| Compound | Space group | Case | Theory | Remark | ΔE_c vs Si (HSE06) [eV] | Hole barrier height from Si (HSE06) [eV] | Lower of the electron and hole barrier heights from silicon calculated with HSE06 [eV] |
|---|---|---|---|---|---|---|---|
| stannite-type SnCdCu2Te4 | - | (110)-oriented surface, against: Si | band alignment (HSE06, as a correction to r2SCAN+rVV10) | - | -0.44 | 0.00 | -0.44 |
| PbHgO2 | R-3m | (0001) surface, against: Si | band alignment (HSE06, as a correction to r2SCAN+rVV10) | a learned potential puts a cut that couldn't be used 0.32 J/m² lower; the crystal distorts in a learned potential | 1.81 | -0.92 | -0.92 |